Computed values

When Tb1 Te4 Zr2 (001) (space group C2/m) is calculated with PET-MAD, on structures that it relaxed and DFT didn't (remark: on (001), next to Tb), the machine-learned force field (MLFF) energy of side-by-side NH3 dissociation products at MLFF-optimized geometries is -1.19 eV.
When As3 Ca5 (10-12) (space group P63/mcm) is calculated with PET-MAD, on structures that it relaxed and DFT didn't (remark: on (10−12), N next to Ca, H to As), the machine-learned force field (MLFF) energy of side-by-side NH3 dissociation products at MLFF-optimized geometries is -1.08 eV.